DFT results

Sc6BC (P2/m, #10) | OFR2 | calculated E_gap: 0.00 eV